First-principles data

When a tin substitutional on arsenic in Sb2AsS2 (#12) (1 in 6) is calculated with r2SCAN+D3(BJ), the substitution energy E_sub is 0.79 eV.

We ran r2SCAN on W substituting for Lu in zircon-type LuVO4 (I41/amd) (1 in 6) and found that its substitution energy E_sub is 7.68 eV.

We ran vdW-DF-C09 on Pb substituting for In (site 3 of 4) in In4Ga3As7 (Cm) (1 in 12) (remark: doubtful: it includes the strain energy of another functional's geometry) and found that its substitution energy E_sub is 1.03 eV.

When a chlorine substitutional on nitrogen in Mg3AuN (#221) (1 in 8) is calculated with PBEsol (remark: doubtful), the substitution energy E_sub is 1.92 eV.

We ran r2SCAN+rVV10 on a bismuth substitutional on tellurium in K2HgTe2 (#72) (1 in 12) (remark: doubtful: it includes the strain energy of another functional's geometry) and found that its substitution energy E_sub is 1.79 eV.

When a tantalum substitutional on yttrium in Mg2Y (#141) (1 in 8) is calculated with r2SCAN+SOC (remark: doubtful: it includes the strain energy of another functional's geometry), the substitution energy E_sub is 1.92 eV.

When a zinc substitutional on boron in CuHg2BSe4 (#82) (1 in 5) is calculated with N12, the substitution energy E_sub is -0.66 eV.

When a cadmium substitutional on mercury in MgHgSi2P4 (#82) (1 in 5) is calculated with HSE06 (remark: doubtful: it includes the strain energy of another functional's geometry), the substitution energy E_sub is -0.54 eV.

We ran HSE06 on Cs substituting for K in KTaO3 (Pm-3m) (1 in 8) (remark: doubtful: it includes the strain energy of another functional's geometry) and found that its substitution energy E_sub is 1.70 eV.

When V substituting for Si in A15 Mo3Si (Pm-3n) (1 in 8) is calculated with PET-MAD-S 1.6 (machine-learned potential), the substitution energy E_sub is 1.34 eV.

When an indium substitutional on silicon (site 1 of 6) in SnSi6C4Ge3 (#1) (1 in 18) is calculated with HSE06, the substitution energy E_sub is -1.18 eV.

When In substituting for Si (site 3 of 3) in Mg9Si5 (P63/m) (1 in 10) is calculated with r2SCAN, the substitution energy E_sub is 0.47 eV.

We ran PBEsol on a bismuth substitutional on antimony (next to 3 Ca, 1 Hf and 2 Zr) in Ca2HfZrSb4 (#10) (1 in 16) and found that its substitution energy E_sub is 0.50 eV.

We ran HSE06 on an antimony substitutional on tin in SrMg2SnSi (#107) (1 in 5) and found that its substitution energy E_sub is -0.40 eV.

We ran PBEsol on an aluminum substitutional on silicon (4-fold site) in La2Cu4ZnSi3 (#21) (1 in 9) and found that its substitution energy E_sub is 0.35 eV.

When Bi substituting for Sn (site 2 of 3) in La2Pd3TiSn4 (C222) (1 in 12) is calculated with r2SCAN+SOC (remark: doubtful: it includes the strain energy of another functional's geometry), the substitution energy E_sub is 0.74 eV.